amorphous InGaZnO4 of low density (5.53 g/cm³), O atom (bonded to 1 Ga and 2 Zn; 2.29 Å from the defect) at interstitial H (charge +1; as a hydroxyl; nearest metals Zn at 2.3 Å, Ga at 2.4 Å, Zn at 2.8 Å, Zn at 2.9 Å and Zn at 3.1 Å); HSE06 on r2SCAN geometries (remark: such values missed their lab check; a learned potential made the glass); quadrupole coupling C_Q of ¹⁷O: -4.02 MHz